Formula, Space group, System, Functional, Remark, Result
BaThTe4(110), C2/m, 11.4 Å film, r2SCAN+D4, -, EA 3.57 eV
Hf2SeS3, -, sheet, TPSS, doubtful: it includes the strain energy of another functional's geometry, alloy formation energy referenced to the corresponding HfS2 and HfSe2 sheets 0.436 meV per atom
zinc metasilicate(100), C2/m, 11.8 Å film, LDA, doubtful: it includes the strain energy of another functional's geometry, surface formation energy 2.20 J m-2
YPb2VO6(010), Amm2, 6.2 Å film, PBEsol, -, mean nearest-neighbour (NN) spacing 1.943 Å; film thickness (nucleus to nucleus) 4.681 Å; smallest interatomic separation 1.648 Å
InGaAl4P6, Cm, -, PET-OMAD-S (machine-learned potential), -, Voigt–Reuss–Hill shear modulus 39.46 GPa; aggregate Young's modulus Y (VRH) 101.5 GPa; frequency of the highest optical mode at Γ in the computed cell 438.5 1/cm; alloy formation enthalpy from the Imm2 parent compounds GaAl2P3 and InAl2P3 3.479 meV per atom
WMoTe4, Pmmn, -, LDA, doubtful, directionally averaged hole effective mass (harmonic mean) 1.464 m0
ZrWO4, Pc, -, PBEsol, -, atomic volume 10.9 Å³/atom
BiSb3Se2Te4, Cm, -, PBE+D3(BJ), -, length of lattice vector a 19.77 Å; lattice constant b 4.214 Å; cell length c 7.308 Å; density 6.830 g/cm^3; mean nearest-neighbour (NN) spacing 2.989 Å; β (conventional cell) 97.03 degrees